First-principles data

a free-standing (111) film of 5 cation layers cut from monoclinic (P21/c) HfO2, with 3 H2O taken up on each face per 49 Å² cell by LDA on r2SCAN+rVV10 geometries (remark: not checked against measurements) => energy with respect to the bulk monoclinic (P21/c) phase and isolated H2O at 0 K -63.9 meV per cation
unsupported 2-cation-layer Hf0.5Zr0.5O2 (110) slab cleaved from the tetragonal P42/nmc phase, orientation given in the axes of a 3.6 × 3.6 × 5.2 Å cell, Hf planes alternating with Zr planes, 2 H2O per surface, in-plane cell area 26 Å² by LDA on r2SCAN+rVV10 geometries (remark: not checked against measurements) => energy with respect to the bulk monoclinic (P21/c) phase and isolated H2O at 0 K -433.7 meV per cation, energy of the uncleaved crystal above the bulk monoclinic phase (space group P21/c) 84.7 meV per cation
freestanding ZrO2 membrane with (111) faces and 5 cation layers, derived from the monoclinic P21/c polymorph, after adsorption of 4 H2O per 49 Å² on each of the two surfaces by one-shot HSE06 on r2SCAN+rVV10 orbitals and geometries (remark: not checked against measurements) => energy with respect to the bulk monoclinic (P21/c) phase and isolated H2O at 0 K -21.7 meV per cation